With r²SCAN, we obtain for Ca6P2NCl3 [C2/m] a m_h* (2° from a) of 2.6 m_0 and a b-axis hole effective mass of 2.6 m_0. Calculations on UK₂OS₃ [Immm] with r2SCAN+rVV10 yield a b-axis hole effective mass of 0.51 m_0, a m_h* along c of 8.4 m_0 and a hole effective mass along the a axis of 14 m_0. Calculations on KIF₂ [R3̄m] with r²SCAN yield a hole effective mass in the ab plane of 1.7 m_0 and a m_h* along c of 18 m_0. With r2SCAN+rVV10, we obtain for C₈H₁₉NO₈ [P1̄] a m_h* (6° from a) of 34 m_0 and a m_h* (11° from b) of 46 m_0. With r2SCAN+rVV10, we obtain for Pu₃NpRb₃S₈ [R3̄m] a hole effective mass in the ab plane of 1.9 m_0. Calculations on AuK₄BrCl₂ [P2/m] with r2SCAN+rVV10 yield a b-axis hole effective mass of 0.77 m_0 and a m_h* (4° from a) of 7.9 m_0. Calculations on MgCaF₄ [P4/nbm] with r²SCAN yield a hole effective mass in the ab plane of 12 m_0 and a m_h* along c of 10 m_0. Calculations on NbLi₄KO₅ [P1̄] with r²SCAN yield a m_h* (3° from a) of 1.3 m_0 and a hole mass 15° off the (010) normal of 19 m_0. Calculations on CsNa₂Y₂BO₁₁P₂ [Cmcm] with r²SCAN yield a m_h* along c of 1.0 m_0, a hole effective mass along the a axis of 16 m_0 and a b-axis hole effective mass of 26 m_0. Calculations on SrSm2Al2O7 [I4/mmm] with r²SCAN yield a hole effective mass in the ab plane of 0.98 m_0. With r²SCAN, we obtain for RuAl3 [P42/mnm] a hole effective mass in the ab plane of 0.92 m_0 and a m_h* along c of 0.28 m_0. With r²SCAN, we obtain for MgCuNa₂F₆ [P2₁/c] a b-axis hole effective mass of 10 m_0 and a hole effective mass along the a axis of 40 m_0. Calculations on CsO₃ [P2₁/c] with r²SCAN yield a hole mass along an axis tilted 14° from [101] of 16 m_0, a b-axis hole effective mass of 20 m_0 and a hole mass along an axis tilted 6° from [101̄] of 28 m_0. With r2SCAN+U, we obtain for VMnMg₁₄O₁₆ [Pmmm] a m_h* along c of 42 m_0. With r²SCAN, we obtain for Na₂Si₂O₅ [P2₁/c] a hole mass 5° off the c-axis of 6.8 m_0, a b-axis hole effective mass of 9.1 m_0 and a hole effective mass m_h* at 5° from the (100) normal of 48 m_0. With r²SCAN, we obtain for Gd₂O₂Se [P3̄m1] a hole effective mass in the ab plane of 0.63 m_0 and a m_h* along c of 4.4 m_0. Calculations on AlBiO₃ [Pnma] with r²SCAN yield a b-axis hole effective mass of 1.2 m_0, a hole effective mass along the a axis of 1.4 m_0 and a m_h* along c of 4.6 m_0. With r²SCAN, we obtain for Ag₂BaS₂ [P3̄m1] a hole effective mass in the ab plane of 0.74 m_0 and a m_h* along c of 1.3 m_0. With r2SCAN+rVV10, we obtain for NpCuFrTe₃ [Cmcm] a hole effective mass along the a axis of 0.80 m_0, a m_h* along c of 3.4 m_0 and a b-axis hole effective mass of 12 m_0. Calculations on ZnO [I4/m] with r²SCAN yield a hole effective mass in the ab plane of 5.3 m_0 and a m_h* along c of 0.71 m_0. In the lab, ZnO (P63mc) shows a hole mass of 0.59 m_e (in the basal plane, polaron mass). In the lab, ZnO (wurtzite, P63mc) shows a hole mass of 0.59 m_e (along c, 300 K). With r2SCAN+rVV10, we obtain for SbCl₅ [P6₃/mmc] a hole effective mass in the ab plane of 11 m_0 and a m_h* along c of 3.3 m_0. With r2SCAN+rVV10, we obtain for C₇H₁₉IN₂ [P2₁] a hole mass along an axis tilted 18° from [101̄] of 3.4 m_0, a hole mass along an axis tilted 17° from [101] of 16 m_0 and a b-axis hole effective mass of 19 m_0. With r²SCAN, we obtain for InAc₂TbO₆ [P2₁/c] a hole mass along an axis tilted 2° from [101̄] of 1.4 m_0, a b-axis hole effective mass of 1.6 m_0 and a hole effective mass m_h* at 22° from the (100) normal of 1.7 m_0. Calculations on PaLiPN [P4/nmm] with r²SCAN yield a hole effective mass in the ab plane of 0.27 m_0 and a m_h* along c of 0.58 m_0. Calculations on V₂GaBiO₈ [P3̄m1] with r²SCAN yield a hole effective mass in the ab plane of 7.9 m_0 and a m_h* along c of 0.74 m_0. Calculations on CuSbOSe [Aem2] with r²SCAN yield a b-axis hole effective mass of 0.65 m_0, a m_h* along c of 1.4 m_0 and a hole effective mass along the a axis of 2.2 m_0. With r2SCAN+rVV10, we obtain for Cs3La2AcSe6 [C2/m] a b-axis hole effective mass of 1.0 m_0, a hole effective mass along the a axis of 1.0 m_0 and a hole effective mass m_h* normal to the (001) plane of 2.9 m_0. With r²SCAN, we obtain for Ag₂UO₁₀P₂ [C2/m] a m_h* along c of 1.4 m_0, a b-axis hole effective mass of 5.2 m_0 and a hole effective mass perpendicular to the bc plane of 23 m_0. Calculations on LaInS3 [Pnma] with r²SCAN yield a b-axis hole effective mass of 0.74 m_0, a hole effective mass along the a axis of 1.0 m_0 and a m_h* along c of 18 m_0. With r²SCAN, we obtain for LaOSe [I4/mmm] a hole effective mass in the ab plane of 0.83 m_0 and a m_h* along c of 1.1 m_0. With r²SCAN, we obtain for Na2Zn(SO4)2·4H2O [P21/c] a b-axis hole effective mass of 10 m_0 and a hole effective mass along the a axis of 12 m_0. Calculations on CuWO3F2 [P21/m] with r²SCAN yield a hole effective mass along the a axis of 5.9 m_0 and a b-axis hole effective mass of 17 m_0.